HfCl4 adsorbed on amorphous HfO2 with a surface F density of 6.7 nm⁻² (1.19 nm² cell) was studied in r2SCAN+rVV10 (remark: not checked against measurements; includes a rearrangement of the surface; one patch of a glass that a learned potential made; the slab has a lower form), where its molecular adsorption energy (negative if bound) equals -1.95 eV.
(tert-butylimido)tris(dimethylamido)tantalum adsorbed on a full inhibitor layer of butanethiol (bound by BuSH → C4H9S* + ½ H2; 5.9 per nm²) on bare Mo(110) (1.54 nm² cell) was studied in optB88-vdW//r2SCAN+rVV10 (remark: not checked against measurements), where its molecular adsorption energy (negative if bound) equals -0.85 eV.
The reaction N-H* + HfCp(NMe2)3 → N-Hf(NMe2)3* + CpH (HfCp(NMe2)3 = (cyclopentadienyl)tris(dimethylamido)hafnium) on low-cristobalite SiO2(101) carrying 4.9 surface-bound NH2 species per nm² (1.63 nm² cell) was studied in HSE06-D3(BJ)//r2SCAN+rVV10 (remark: r2SCAN+rVV10 missed its lab check on barriers; a higher saddle may lie on the way; a lower path may exist; the slab has a lower form; the surface is metastable, as it has a lower form), where its activation barrier (from the adsorbed state) equals 1.74 eV and its transition-state energy (relative to the separated reactants) equals 0.79 eV.
The reaction C6H18NSi2* → CH2* + C5H16NSi2* at a full inhibitor layer of hexamethyldisilazane (bound by SiMe3(NHSiMe3) → Si2C6H18N* + ½ H2; 1.9 per nm²) on bare Ru(0001) (1.57 nm² cell) was studied in optB88-vdW//r2SCAN+rVV10 (remark: r2SCAN+rVV10 missed its lab check on layers' densities and losses), where its activation barrier equals 0.20 eV.